DFT results

gaseous AuCl(PEt3) by PBE0-D3(BJ) -> Au-Cl bond length (central atom to ligand) 2.266 Å, Au-P bond length (central atom to ligand) 2.227 Å, central Au atomic charge from intrinsic atomic orbitals 0.29 e, Bader charge of the central Au atom 0.05 e
a-Si3N4 with an areal density of 4.3 per nm² for NH2 and 4.3 per nm² for NH, reaction Hhfac → hfac* + H* (by O-H scission, opening one of the surface's Si-N bonds; Hhfac = hexafluoroacetylacetone (enol)), 1.16 nm² cell, gas at 10 Pa by transition-state theory on r2SCAN+rVV10 (remark: this method missed its lab check on sticking probabilities; its edge-sharing tetrahedra may be unusually reactive; one patch of a glass that a learned potential made; the product can fall back, so it assumes a further step that takes 1 s; the slab has a lower form; with estimated vibrations) -> log10(r_net / s⁻¹) per site at 150 °C, competing reactions neglected -4.4, log10(r_net / s⁻¹) per site at 250 °C, competing reactions neglected -6.2, log10(r_net / s⁻¹) per site at 350 °C, competing reactions neglected -7.4, log10(r_net / s⁻¹) per site at 450 °C, competing reactions neglected -8.3
gas-phase formation of SiCl3N(CH3)2 and SiH3Cl from SiCl4 and SiH3N(CH3)2 via ligand exchange by transition-state theory with Eckart tunneling on PBE0-D3(BJ)//ωB97X-D3(BJ) (remark: not checked against measurements; part of the path wasn't followed, so the barrier may be higher) -> log₁₀[k_∞(100 °C)/(cm³ molec⁻¹ s⁻¹)] -25.3, log₁₀[k_∞(200 °C)/(cm³ molec⁻¹ s⁻¹)] -23.3, log₁₀[k_∞(300 °C)/(cm³ molec⁻¹ s⁻¹)] -22.0, log₁₀[k_∞(400 °C)/(cm³ molec⁻¹ s⁻¹)] -21.0
a Si dangling bond (backed by three O) near the interface of SiO2 on Si(001) (model 4), 3.3 Å into the amorphous SiO2 from interface 1, total charge 0, reaction: Si• + H2 → Si-H + H by r2SCAN meta-GGA (remark: one path at one site in one model; the same calculation in HSE06 missed its lab check) -> forward activation energy 0.51 eV
gaseous NbCl3, name: niobium trichloride by ωB97M-V//ωB97X-D3(BJ) -> weight of Nb-centered 4d orbitals in the vertical-ionization hole orbital 74 %, weight of Cl-centered 3p orbitals in the vertical-ionization hole orbital 21 %, share of the vertical-ionization hole orbital not accounted for by the isolated atoms' occupied shells 5 %, rms radius of the hole orbital for vertical ionization 1.5 Å
amorphous In-Ga oxide (In:Ga = 1:1), O atom (bonded to 3 In and 1 Ga; 3.51 Å from the defect) at an O vacancy holding one H (charge -1; as H on metal; the missing O was bonded to 3 In and 1 Ga; nearest metals Ga at 1.7 Å, In at 1.8 Å, In at 2.5 Å, Ga at 3.6 Å and Ga at 3.7 Å) by r2SCAN meta-GGA (remark: not checked against measurements; a learned potential made the glass; metals trap two of the electrons, and in HSE06 such forms are almost never as stable as charge +1; without the cell's charged background, about 0.2 eV higher per unit of positive charge; with the core hole its sign may differ) -> initial-state contribution to the O 1s binding energy shift from the average over O atoms in the defect-free film -0.04 eV, initial-state chemical shift of the O 1s XPS binding energy from the same atom's defect-free value -0.19 eV
SrAg2Ge2 (I4/mmm), r2SCAN structure by LAK + Boltzmann transport with a constant relaxation time (remark: the same calculation in r2SCAN missed its lab check on Hall coefficients for a constant mean free path; a component's sign depends on the scattering that is assumed) -> low-field ordinary Hall constant at 295 K for a field applied along the a direction (positive if hole-like) -1.06 ×10⁻¹⁰ m³/C, normal Hall coefficient at 295 K in a weak magnetic field parallel to c (negative for n-type conduction) -0.686 ×10⁻¹⁰ m³/C, orientation-averaged normal Hall coefficient at 295 K (low field, negative for n-type conduction) -0.936 ×10⁻¹⁰ m³/C
gas-phase ion-pair formation e⁻ + In(OMe)2 → In(OMe)⁺ + OCH3⁻ + e⁻ by ωB97M-V//ωB97X-D3(BJ) (remark: not checked against measurements) -> thermodynamic threshold energy at 0 K 7.85 eV
an N dangling bond (backed by two Si) near the interface of Si2N2O on Si(001), 4.6 Å into the amorphous Si2N2O from interface 1, total charge 0, reaction: N• + H2 → N-H + H by r2SCAN + transition-state theory with a kT/h prefactor (remark: one path at one site in one model; not checked against measurements) -> log10 of the ZPE-corrected reverse rate constant in s⁻¹ at 125 °C 8.3, log10 of the ZPE-corrected reverse rate constant in s⁻¹ at 400 °C 10.4
gas-phase formation of MoH(O)2Cl and SiH3SiH2Cl from MoO2Cl2 and Si2H6 via ligand exchange by ωB97X-D3(BJ) -> length of the newly formed Mo–H bond in the first product 1.70 Å, Mayer bond order of the new Mo-H bond in the first product 0.93, Mo Hirshfeld charge (first product) 0.86 e, length of the newly formed Si–Cl bond in the second product 2.06 Å, MBO(Si–Cl) for the new bond in the second product 1.11, reaction-site Si charge in product 2 (Hirshfeld partitioning) 0.25 e
atomic Si adsorbed on Mo(110) by r2SCAN+rVV10//rev-vdW-DF2 (remark: the same calculation in rev-vdW-DF2 missed its lab check) -> E_f (vs. SiH4(g), H2(g)) -1.19 eV
reaction Ru(tmm)(CO)3* → Ru(CO)3* + tmm* on Ru(0001) precovered with 10.1 H per nm², 1.59 nm² cell, tmm: trimethylenemethane by harmonic transition-state theory on RPBE//rev-vdW-DF2 (remark: an adsorbed state may be short-lived; the search may have missed a lower arrangement of the layer; DFT didn't follow the whole path; may be too fast, as any rise to the separated fragments isn't counted) -> log10(k_1/s⁻¹), forward step, T = 200 °C 6.1, log10(k_1/s⁻¹), forward step, T = 300 °C 7.3, log10(k_1/s⁻¹), forward step, T = 400 °C 8.1
the aqueous cleavage of the Si-Si bond of Si(OH)2-Si on an edge of a ten-atom cage cut from silicon and capped with H, as on a (100) face (a cluster model of silicon) by HF, 3 further explicit waters, etchant at 1 mol/L, associative path by r2SCAN-D4/SMD//B3LYP-D4 (remark: this method missed its lab check; the change with temperature is unreliable; the vibrations don't confirm a saddle) -> base-10 logarithm of the per-bond Eyring rate in s⁻¹ at 80 °C and an etchant concentration of 1 mol L⁻¹ 3.2
gaseous OsI3⁺, triplet, cation of: osmium triiodide by B2GP-PLYP-D3(BJ)//ωB97X-D3(BJ) -> E_el(quintet) − E_el(triplet) 0.37 eV
amorphous InGaZnO4 of low density (5.53 g/cm³), O atom (bonded to 2 In and 2 Zn; 3.42 Å from the defect) at an O vacancy holding one H (charge -1; as H on metal; the missing O was bonded to 2 In and 1 Ga; nearest metals In at 1.9 Å, Ga at 1.9 Å, In at 2.1 Å, Zn at 3.9 Å and Zn at 3.9 Å) by LAK on r2SCAN geometries (remark: such values missed their lab check; a learned potential made the glass; metals trap two of the electrons, and in HSE06 such forms are almost never as stable as charge +1) -> ¹⁷O quadrupolar coupling constant C_Q 2.62 MHz
pre-reaction complex of the gas-phase protolysis Al(CH3)2Cl + HCOOH → Al(HCOO)(CH3)Cl + CH4, singlet by PW6B95-D3(BJ)//ωB97X-D3(BJ) (remark: not checked against measurements) -> enthalpy minus the summed enthalpies of the isolated reactants, all at 298 K -109.5 kJ/mol
an isolated pair of neutral S and Lu atoms, lowest electronic state found, spin-unrestricted by scalar-relativistic r2SCAN -> net number of unpaired electrons at 1.3 Å 1, net number of unpaired electrons at 1.4 Å 1, net number of unpaired electrons at 1.5 Å 1, net number of unpaired electrons at 1.6 Å 1, net number of unpaired electrons at 1.8 Å 1, net number of unpaired electrons at 2 Å 1
polar orthorhombic (Pca21) Hf0.5Zr0.5O2 with Ga on 6.25% of the cation sites and compensating vacancies on 1.56% of the O sites, (111) film at +1% biaxial strain, one quasi-random Hf15Zr15Ga2O63 cell by DFT (PBEsol) (remark: not checked against measurements) -> direction-averaged clamped-strain static permittivity 25.9, static relative permittivity ε_r along the film normal at constant strain 26.2, average high-frequency dielectric constant ε_∞ 5.26, ε_aa(0) at fixed strain, a being the long axis 21.7, κ along b (static, fixed strain) 27.7, static dielectric constant along the polar c axis at fixed strain 28.4
the reaction Ir(EtCp)(cod)* → Ir(cyclo[CCH2CH2CHCHCH2CH2CH])(EtCp)* + H* on Ir(111) precovered with 3.7 NH per nm², 1.61 nm² cell, cod: 1,5-cyclooctadiene by RPBE//rev-vdW-DF2 (remark: the search may have missed a lower arrangement of the layer; the reactant is unbound in this method, so this means little) -> activation barrier relative to the adsorbed reactant 1.38 eV
Ga2O3 in the amorphous state, Ga atom (with a share of the trapped electrons; neighbours O at 1.81, 1.91 and 1.96 Å; nearest metal Ga at 2.48 Å; 1.55 Å from the defect) at an O vacancy (charge 0; the missing O was bonded to 4 Ga; nearest metals Ga at 1.5 Å, Ga at 1.8 Å, Ga at 2.3 Å, Ga at 2.3 Å and Ga at 3.4 Å) by r2SCAN meta-GGA (remark: not checked against measurements; a learned potential made the glass; with the core hole its sign may differ) -> initial-state contribution to the Ga 1s binding energy shift from the average over Ga atoms in the defect-free film -0.40 eV, initial-state chemical shift of the Ga 1s XPS binding energy from the same atom's defect-free value -0.32 eV
N vacancy in a stack of monoclinic HfO2(010) between TiN(001) electrodes with 7.5 more O per nm², in the electrode's outer plane at interface 1, at a site bonded to 5 Ti, 9.4×10¹³ per cm² by HSE06 hybrid DFT (remark: one site in one model; the defect moves or rebonds away from this site; includes a wider rearrangement of the stack; not checked against measurements) -> formation energy with E_F at the electrode Fermi level, relative to N2 molecules -0.23 eV
amorphous In-Ga-Zn oxide (In:Ga:Zn = 3:2:1), In atom (neighbours O at 2.16, 2.24, 2.24, 2.24, 2.26 and 2.40 Å; H at 1.86 Å; nearest metal In at 3.06 Å; 1.86 Å from the defect) at interstitial H (charge -1; as H on metal; nearest metals In at 1.9 Å, In at 1.9 Å, Zn at 2.7 Å, In at 3.2 Å and In at 3.3 Å) by r2SCAN ΔSCF (remark: not checked against measurements; a learned potential made the glass; usually not the lowest form at this charge; without the cell's charged background, about 0.2 eV higher per unit of positive charge) -> indium 3d core-level binding energy minus its mean value in the film without defects -0.30 eV
β-ZrSi (Cmcm), r2SCAN structure, axes c < a < b by HSE06 + Boltzmann transport with a constant mean free path (remark: not checked against measurements) -> orbital MR (B ⊥ I, Bλ = 100 T nm, three-axis average) 2.3 %, orbital MR (B ⊥ I, Bλ = 1000 T nm, three-axis average) 62 %, ordinary (orbital) longitudinal magnetoresistance averaged over three axes at a field–mean-free-path product of 100 T nm 1.5 %, ordinary (orbital) longitudinal magnetoresistance averaged over three axes at a field–mean-free-path product of 1000 T nm 26 %
gaseous Co(SiH3), name: (silyl)cobalt by ωB97M-V without VV10//ωB97X-D3(BJ) (remark: not checked against measurements) -> rotationally averaged electronic polarisability in the static limit 10.9 Å3